Within RPBE, a (001)-oriented Fe2Ge3Mn surface (space group No. 65) is found to have a DFT (RPBE) adsorption energy for H* of -0.67 eV, a DFT (RPBE) adsorption energy for S* of -1.55 eV and a difference in energy of adsorption (H minus S) at the GGA-RPBE level of 0.88 eV. Within r2SCAN, Ga2SiO3 (space group P4/n) is found to have an average volume per atom of 17.2 A^3/atom. Within r2SCAN0, Al2HfO5 (space group No. 63) is found to have a calculated smallest direct gap of 8.08 eV, a crystal density of 5.96 g/cm³ and an energy above the convex hull of competing phases of 108 meV atom⁻¹. Within r2SCAN, a (10-17)-oriented MgNi7O16Sn4 surface (space group No. 166) (remark: may be polar) is found to have a surface energy per unit area of 1.50 J m⁻². Within r2SCAN, N7Si4Ta (space group No. 216) is found to have a formation enthalpy of -1.08 eV/atom. Within r2SCAN, C5MoTa4 (space group No. 87) is found to have a modulus of rigidity (G) of 215 GPa and an elastic modulus of 532 GPa. Within r2SCAN, a (01-15)-oriented Rh3Y surface (space group No. 166) is found to have a surface energy per unit area of 1.99 J m⁻². H_i in HfMgN2 (space group No. 141) was studied in r2SCAN (remark: may include the filling of a band), where its binding energy of a single interstitial H atom equals -1.58 eV.